Compound & Space group & System & Method & Result \\
\hline
PbGe2 & I41/amd, #141 & - & optPBE-vdW & density of states within about 0.2 eV of the Fermi level 0.232 states/eV per atom \\
PdCu2 & C2/m, #12 & - & LDA & density of states within about 0.2 eV of the Fermi level 0.326 states/eV per atom \\
HfMo3C2N2 & P-3m1, #164 & using the NbMo3C2N2 cell parameters & LDA & density of states within about 0.2 eV of the Fermi level 0.235 states/eV per atom \\
BaCaZn2Cd2 & P-3m1, #164 & - & PBEsol & density of states within about 0.2 eV of the Fermi level 0.870 states/eV per atom; shear modulus (Hill average) 8.29 GPa; Young's modulus (Hill average) 23.15 GPa; elastic constant C11 69.17 GPa; elastic constant C12 34.81 GPa; elastic constant C13 26.65 GPa \\
Zr4PdAu & P4/mmm & - & BEEF-vdW & density of states within about 0.2 eV of the Fermi level 0.575 states/eV per atom; shear modulus (Hill average) 44.64 GPa; Young's modulus (Hill average) 118.9 GPa; elastic constant C11 186.4 GPa; elastic constant C12 68.79 GPa; elastic constant C13 105.6 GPa \\
CuTe2S & Cm, #8 & using the AgTe2S cell parameters & r²SCAN & density of states within about 0.2 eV of the Fermi level 0.358 states/eV per atom; mean Fermi velocity 4.955 10⁵ m/s; Drude plasma energy (mean over directions) 3.253 eV; resistivity times mean free path, ρλ (mean over directions) 28.15 10⁻¹⁶ Ω m² \\
Ti6CO2 & P-31m, #162 & - & HSE06 & density of states within about 0.2 eV of the Fermi level 0.545 states/eV per atom \\
ordered Ba0.5Ca0.5N2 & C2, #5 & -3% biaxial strain in (001), no Poisson relaxation & PBEsol & density of states within about 0.2 eV of the Fermi level 0.438 states/eV per atom; energy relative to the unstrained cell 12.42 meV/atom; mean in-plane stress, positive in tension -4.761 GPa \\
TiCuIn & P63/mmc, #194 & - & PBEsol & density of states within about 0.2 eV of the Fermi level 0.895 states/eV per atom; shear modulus (Hill average) 57.64 GPa; Young's modulus (Hill average) 149.2 GPa; elastic constant C11 212.0 GPa; elastic constant C12 107.1 GPa; elastic constant C13 69.36 GPa \\
TaWNb & Amm2 & - & r²SCAN & density of states within about 0.2 eV of the Fermi level 0.935 states/eV per atom; Drude plasma energy (mean over directions) 7.479 eV; resistivity times mean free path, ρλ (mean over directions) 5.933 10⁻¹⁶ Ω m² \\
CaRhP & I41md, #109 & - & r²SCAN & density of states within about 0.2 eV of the Fermi level 0.433 states/eV per atom; Drude plasma energy (mean over directions) 3.331 eV; Drude plasma energy (in the basal plane) 3.401 eV; Drude plasma energy (along c) 3.188 eV; resistivity times mean free path, ρλ (mean over directions) 21.73 10⁻¹⁶ Ω m²; resistivity times mean free path, ρλ (in the basal plane) 18.51 10⁻¹⁶ Ω m² \\
TiPdCu2 & Pmmn, #59 & using the TiPdAu2 cell parameters & PBEsol & density of states within about 0.2 eV of the Fermi level 0.705 states/eV per atom \\
NbPt3 & P4/mmm, #123 & - & AM05 & density of states within about 0.2 eV of the Fermi level 0.803 states/eV per atom; mean Fermi velocity 5.403 10⁵ m/s \\
orthorhombic Ag3Sn & - & +1% equibiaxial strain in (001) & WC & density of states within about 0.2 eV of the Fermi level 0.256 states/eV per atom \\
Ru2IrNi2Al5 & P4mm, #99 & +1.5% [100] uniaxial strain & r²SCAN & density of states within about 0.2 eV of the Fermi level 0.389 states/eV per atom; energy relative to the unstrained cell 2.026 meV/atom; uniaxial stress, positive in tension 3.350 GPa \\
Cd2B & P-3m1 & - & r2SCAN+SOC & density of states within about 0.2 eV of the Fermi level 0.284 states/eV per atom \\
La2PdSi3 & Pmm2, #25 & - & PBEsol & density of states within about 0.2 eV of the Fermi level 0.420 states/eV per atom; shear modulus (Hill average) 53.26 GPa; Young's modulus (Hill average) 135.1 GPa; Poisson's ratio (Hill average) 0.268; longitudinal speed of sound in a polycrystal 5.253 km/s; transverse speed of sound in a polycrystal 2.955 km/s \\
Ti2TaW5 & C2/m & - & LDA & density of states within about 0.2 eV of the Fermi level 0.957 states/eV per atom \\
Sr2TiRuO6 & I4/m, #87 & under an applied pressure of 5 GPa & PBEsol & density of states within about 0.2 eV of the Fermi level 0.296 states/eV per atom; spin polarisation near the Fermi level -38.74 %; largest spin moment on one atom 1.106 μB \\
PtNi3S6 & R3 & - & PBEsol+SOC & density of states within about 0.2 eV of the Fermi level 0.567 states/eV per atom \\
CoPt4Ni & P4/mmm, #123 & +2.25% [100] uniaxial strain & HSE06 & density of states within about 0.2 eV of the Fermi level 0.350 states/eV per atom; spin polarisation near the Fermi level -14.80 %; largest spin moment on one atom 2.453 μB; energy relative to the unstrained cell 6.672 meV/atom; uniaxial stress, positive in tension 6.319 GPa \\
SbRh3 & Pm-3m & -2.4% biaxial strain in the (001) plane & PBEsol+SOC & density of states within about 0.2 eV of the Fermi level 0.582 states/eV per atom; mean Fermi velocity 3.348 10⁵ m/s; energy relative to the unstrained cell 19.28 meV/atom; mean in-plane stress, positive in tension -8.924 GPa \\
NbMo4 & R-3m, #166 & - & r2SCAN-L & density of states within about 0.2 eV of the Fermi level 0.504 states/eV per atom \\
ZrNbSb & I4/mmm, #139 & - & r2SCAN+D3(BJ)+SOC & density of states within about 0.2 eV of the Fermi level 0.533 states/eV per atom \\